Calculated properties

W₂B₃ (space group No. 44), face: (0 1 0), rich: B
functional: r2SCAN meta-GGA
surface energy of the most stable (010) termination in the B-rich limit: 3.00 J/m²
(010) work function (most stable termination, B-rich limit): 5.52 eV